DFT results

With r²SCAN, we obtain for the (010) surface of Ga3NPSb (Cm) (3.7 Å film) a mean nearest-neighbor separation of 2.056 angstrom, a geometric slab thickness excluding atomic radii of 3.453 angstrom and a closest atom–atom distance of 1.852 angstrom.
Calculations on CuAu2Te4 (C2/m) with BEEF-vdW yield an electronic density of states near the Fermi level (within about 0.2 eV) of 0.467 states/eV per atom.
Calculations on substitutional Bi on the Sb site in Pd₂SbTe₃ (P3̄) (1 in 6) with HSE yield an electronic density of states near the Fermi level (within about 0.4 eV) of 0.378 states/eV per atom.
With r²SCAN+rVV10, we obtain for substitutional Te on the Bi site in Au₃Bi₂KRb₂ (R3̄m) (1 in 8) (remark: doubtful) a substitution energy E_sub of -0.44 eV.